First-principles data

a 5-atom Ag cluster on bare cubic TaN(100), distorted, lowest heaped or upright form by PBEsol (remark: a soft, vacancy-free slab, unlike the real crystal) -> r_min(Ag-Ag) within the cluster 2.68 Å, shortest distance to a surface N atom 2.43 Å, Bader net charge on the supported cluster (positive = electron-deficient) -0.50 e, total Hirshfeld spin moment of the cluster 0.0 μ_B, E_adh, frozen free-cluster reference (positive = bound) 5.05 eV
antipolar o-phase of HfO2 with space group P 2_1/b 2_1/c 2_1/a (Pbca), clamped to the polar phase's (101) plane at +1% biaxial strain, in its own lowest orientation by PBEsol (remark: not checked against measurements) -> computed band gap Eg 4.23 eV
Nb(CH3NCH2) on Si-terminated NbSi2(10-12) by r2SCAN+rVV10//rev-vdW-DF2 (remark: the same calculation in rev-vdW-DF2 missed its lab check) -> formation energy w.r.t. Nb(s) + CH4(g) + NH3(g) + H2(g) 1.38 eV
the reaction WO2Cl2* + SiI3* → WO2Cl* + SiClI3* on Si-terminated tetragonal WSi2(112) by rev-vdW-DF2 (remark: this method missed its lab check; only an estimate, as no saddle converged; further bonds break past the saddle) -> Ea relative to separately adsorbed reactants 1.15 eV
La2Si2O7 in the amorphous state, reaction Si-O + H2O → Si-OH + H-O of one molecule with one Si-O bond, at one 1.64 Å bond picked as typical, with the attacked Si bonded to 4 O, and the leaving O to 1 Si and 2 La at angles of 95° and 118° to the bond by r2SCAN on r2SCAN+rVV10 geometries (remark: not checked against measurements; a learned potential made the glass; other bonds change too; the search is unsure in glasses with a metal) -> energy of the unreacted molecule adjacent to the bond vs. the isolated molecule and guest-free glass -0.11 eV
gaseous GaMe3(OMe2)⁺, doublet, cation of: (dimethyl ether)trimethylgallium by ωB97X-D3(BJ) -> shortest Ga–C bond length (central atom to ligand) 1.941 Å, longest Ga(center)–C(ligand) distance 2.407 Å, Ga-O internuclear distance 2.020 Å, minimum C-Ga-C angle 99 °, widest C–Ga–C angle 142 °, smallest C–Ga–O valence angle 94 °
gas-phase dissociative ionization e⁻ + SiH3(dmp) → SiH2(dmp)⁺ + H + 2 e⁻, dmp: 3-dimethylaminopropyl by r2SCAN-D4//ωB97X-D3(BJ) (remark: not checked against measurements) -> thermochemical reaction threshold ΔE(0 K) 7.97 eV
SiCl2I2 adsorbed on Si-terminated Mo3Si(110) by RPBE//rev-vdW-DF2 (remark: the same calculation in rev-vdW-DF2 missed its lab check on binding energies) -> harmonic Gibbs free energy of adsorption at 10 Pa and 200 °C 0.76 eV, harmonic Gibbs free energy of adsorption at 10 Pa and 300 °C 1.03 eV, harmonic Gibbs free energy of adsorption at 10 Pa and 400 °C 1.30 eV